LaAgSb (space group P6_3/mmc) by r2SCAN+rVV10 => colour CIELAB (L*) 75, colour CIELAB (a*) 0.00, colour CIELAB (b*) 5, colour CIELAB (C*) 5
Sr3Pt2Au2Ge4 (space group Immm) by DFT (r2SCAN) => colour CIELAB (L*) 75, colour CIELAB (a*) -7, colour CIELAB (b*) 7, colour CIELAB (C*) 9
Ir2CoGa (space group Fm-3m) by DFT (r2SCAN) => colour CIELAB (L*) 79, colour CIELAB (a*) -1, colour CIELAB (b*) 1, colour CIELAB (C*) 2
Sr2RhGe (space group R3m) by r2SCAN+rVV10 => colour CIELAB (L*) 73, colour CIELAB (a*) 6, colour CIELAB (b*) -7, colour CIELAB (C*) 9
CrAlGe (space group Fdd2) by DFT (r2SCAN) => colour CIELAB (L*) 75, colour CIELAB (a*) 1, colour CIELAB (b*) -4, colour CIELAB (C*) 4
BaGaGe (space group P-6m2) by DFT (r2SCAN) => colour CIELAB (L*) 71, colour CIELAB (a*) -6, colour CIELAB (b*) 9, colour CIELAB (C*) 11
Y3Pd3Ga2 (space group Cmcm) by DFT (r2SCAN) => colour CIELAB (L*) 83, colour CIELAB (a*) -3, colour CIELAB (b*) 22, colour CIELAB (C*) 22
Pd5AuAs (space group P4/mmm) by DFT (r2SCAN) => colour CIELAB (L*) 79, colour CIELAB (a*) 1, colour CIELAB (b*) 3, colour CIELAB (C*) 3
Ba3Rh2Ga4 (space group C2/m) by DFT (r2SCAN) => colour CIELAB (L*) 76, colour CIELAB (a*) -1, colour CIELAB (b*) 0.00, colour CIELAB (C*) 1
Fe2Ni3 (space group C2/m) by DFT (r2SCAN) => colour CIELAB (L*) 84, colour CIELAB (a*) 0.00, colour CIELAB (b*) 2, colour CIELAB (C*) 2
Sr5In9 (space group R-3m) by DFT (r2SCAN) => colour CIELAB (L*) 82, colour CIELAB (a*) 1, colour CIELAB (b*) 0.00, colour CIELAB (C*) 1
CsCl-type PdIn by DFT (r2SCAN) => colour CIELAB (L*) 71, colour CIELAB (a*) 1, colour CIELAB (b*) 0.00, colour CIELAB (C*) 1
HfTa3V8 (space group P3m1) by DFT (r2SCAN) => colour CIELAB (L*) 83, colour CIELAB (a*) -1, colour CIELAB (b*) 0.00, colour CIELAB (C*) 1
AmPt (space group Cmcm) by DFT (r2SCAN) => colour CIELAB (L*) 74, colour CIELAB (a*) 0.00, colour CIELAB (b*) 0.00, colour CIELAB (C*) 0.00
PtAg2 (space group P-3m1) by DFT (r2SCAN) => colour CIELAB (L*) 81, colour CIELAB (a*) 3, colour CIELAB (b*) 2, colour CIELAB (C*) 4
MgPdAuIn (space group F-43m) by DFT (r2SCAN) => colour CIELAB (L*) 72, colour CIELAB (a*) 15, colour CIELAB (b*) -10, colour CIELAB (C*) 18
BaPd3In2 (space group P6/mmm) by DFT (r2SCAN) => colour CIELAB (L*) 80, colour CIELAB (a*) -1, colour CIELAB (b*) 15, colour CIELAB (C*) 15
TbZn12 (space group I4/mmm) by DFT (r2SCAN) => colour CIELAB (L*) 85, colour CIELAB (a*) -2, colour CIELAB (b*) -4, colour CIELAB (C*) 5
ordered SrPtGa0.5Al0.5 (space group Ibam) by DFT (r2SCAN) => colour CIELAB (L*) 80, colour CIELAB (a*) 0.00, colour CIELAB (b*) 4, colour CIELAB (C*) 4
La2Pd3PtAl4 (space group P-4m2) by DFT (r2SCAN) => colour CIELAB (L*) 82, colour CIELAB (a*) -2, colour CIELAB (b*) 11, colour CIELAB (C*) 11
YNiP (space group P-6m2) by DFT (r2SCAN) => colour CIELAB (L*) 69, colour CIELAB (a*) 11, colour CIELAB (b*) 10, colour CIELAB (C*) 15
Ag5GaAl (space group Cmcm) by DFT (r2SCAN) => colour CIELAB (L*) 87, colour CIELAB (a*) -1, colour CIELAB (b*) 4, colour CIELAB (C*) 4
Zr4RhCu (space group Cmmm) by DFT (r2SCAN) => colour CIELAB (L*) 83, colour CIELAB (a*) 1, colour CIELAB (b*) 2, colour CIELAB (C*) 3
Sr2LaAl2O7 (space group I4/mmm) by DFT (r2SCAN) => colour CIELAB (L*) 24, colour CIELAB (a*) -1, colour CIELAB (b*) -8, colour CIELAB (C*) 8